DFT results

HSE06 predicts that lithium in an interstitial position adjacent to nitrogen substituting for oxygen in wurtzite ZnO (P6_3mc, hexagonal) (charge +1, spin 1/2, about Cs symmetry, nucleus: Zn with 3 O at 1.91 to 2.08 Å, 1 N at 1.96 Å and 1 Li at 2.38 Å, 1.96 Å from the atom with the most spin, mean of 2 alike) (remark: the isotropic part lacks core polarization) has a zinc-67 hyperfine interaction along the principal axis of weakest coupling of -20.3 MHz, a ⁶⁷Zn HFC tensor eigenvalue of intermediate magnitude of -21.0 MHz and a zinc-67 hyperfine interaction along the principal axis of strongest coupling of -25.7 MHz.

HSE06 gives zinc substituting for gallium adjacent to arsenic substituting for nitrogen in hexagonal GaN (charge 0, spin 1/2, about Cs symmetry, nucleus: Zn with 3 N at 1.96 Å and 1 As at 2.37 Å, part of the defect, 2.37 Å from the atom with the most spin) (remark: the isotropic part lacks core polarization) a zinc-67 hyperfine interaction along the principal axis of weakest coupling of -9.33 MHz, a ⁶⁷Zn HFC tensor eigenvalue of intermediate magnitude of -45.6 MHz and a zinc-67 hyperfine interaction along the principal axis of strongest coupling of -46.1 MHz.